Within HSE, Sc on the Ba site (ScBa) in hexagonal perovskite barium nickelate (substitution level 1/6) is found to have an a of 5.649 angstrom, a cell length c of 4.852 angstrom and a ΔV/V (per-atom volumes) of 0.258 %.